- surface step SiH₄* + F* → SiH₃* + HF* on Si-terminated tetragonal WSi₂(112) with 16.9 F per nm² already adsorbed, A = 1.24 nm²: rev-vdW-DF2 (remark: the layer has a lower arrangement that the search missed; the surface itself rearranges; the layer rearranges into a higher form than its reference, and a lower one may exist; may include a further rebuilding of the surface) silicon-hydrogen distance in the activated complex (bond being broken) 1.95 Å, d_TS(H-F), forming bond 1.19 Å, abs(ν_imag) at the TS, rigid slab 946 1/cm, total net Bader charge of the adsorbed species in the TS geometry -0.20 e, zero-point energy contribution to the forward activation barrier -0.08 eV
- reaction Si2H6* + Cl* → SiH3SiH2* + HCl* on Si-terminated MnP-type RhSi(011) (axes b < a < c) precovered with 8.8 Cl per nm², A = 1.58 nm²: rev-vdW-DF2 (remark: DFT didn't follow the whole path) silicon-hydrogen distance in the activated complex (bond being broken) 2.02 Å, d_TS(H-Cl), forming bond 1.53 Å, abs(ν_imag) at the TS, rigid slab 763 1/cm, total net Bader charge of the adsorbed species in the TS geometry 0.12 e, zero-point energy contribution to the forward activation barrier -0.08 eV
- reaction SiHCl₃* → SiCl₃* + H* on Si-terminated CoSi₂(111) precovered with 3.4 acac per nm², 1.49 nm² cell, acac: acetylacetonate: rev-vdW-DF2 (remark: the layer has a lower arrangement that the search missed; counts from the reactant's rearranged layer; the barrier may be too low, as DFT didn't follow the whole path; a lower path may have been missed) silicon-hydrogen distance in the activated complex (bond being broken) 2.08 Å, abs(ν_imag) at the TS, rigid slab 1101 1/cm, total net Bader charge of the adsorbed species in the TS geometry -0.52 e, zero-point energy contribution to the forward activation barrier -0.14 eV
- elementary step SiHBr* → SiBr* + H* on the Si-terminated ZrSi₂(021) surface, axes c < a < b: rev-vdW-DF2 silicon-hydrogen distance in the activated complex (bond being broken) 2.04 Å, abs(ν_imag) at the TS, rigid slab 751 1/cm, total net Bader charge of the adsorbed species in the TS geometry -0.59 e, zero-point energy contribution to the forward activation barrier -0.08 eV
- dissociation of adsorbed Si₃H₈ into adsorbed SiH₃SiH₂SiH₂ and H on the Si/Ti-terminated Ti₅Si₃(0001) surface: rev-vdW-DF2 (remark: the program warned about an electronic state; it probably has a faster way to split) silicon-hydrogen distance in the activated complex (bond being broken) 2.59 Å, abs(ν_imag) at the TS, rigid slab 400 1/cm, total net Bader charge of the adsorbed species in the TS geometry -1.16 e, zero-point energy contribution to the forward activation barrier -0.07 eV
- the reaction SiH3CH3* → SiH2CH3* + H* on Si-terminated C54-TiSi2(111) precovered with 10.3 Cl per nm², 1.36 nm² cell: rev-vdW-DF2 (remark: the layer has a lower arrangement that the search missed; the barrier may be too high, as the path starts above the reactants' lowest state; the surface itself rearranges; counts from the reactant's rearranged layer; the top may be too high, as its layer is in a higher form than the reactant's; may include a further rebuilding of the surface) silicon-hydrogen distance in the activated complex (bond being broken) 2.08 Å, abs(ν_imag) at the TS, rigid slab 729 1/cm, total net Bader charge of the adsorbed species in the TS geometry -0.20 e, zero-point energy contribution to the forward activation barrier -0.04 eV
- the reaction Si2H6* → SiH3SiH2* + H* on Si-terminated IrSi(011) (axes b < a < c) precovered with 5.1 F per nm², 1.57 nm² cell: rev-vdW-DF2 silicon-hydrogen distance in the activated complex (bond being broken) 1.65 Å, abs(ν_imag) at the TS, rigid slab 79 1/cm, total net Bader charge of the adsorbed species in the TS geometry 0.31 e, zero-point energy contribution to the forward activation barrier 0.00 eV
- the reaction SiH2I2* → SiHI2* + H* on Ru/Si-terminated CsCl-type RuSi(110) precovered with 2.1 tmm per nm², 0.97 nm² cell, tmm: trimethylenemethane: rev-vdW-DF2 (remark: the surface itself rearranges; the layer rearranges into a higher form than its reference, and a lower one may exist; the barrier may be too low, as DFT didn't follow the whole path) silicon-hydrogen distance in the activated complex (bond being broken) 2.75 Å, abs(ν_imag) at the TS, rigid slab 181 1/cm, total net Bader charge of the adsorbed species in the TS geometry -0.39 e, zero-point energy contribution to the forward activation barrier -0.04 eV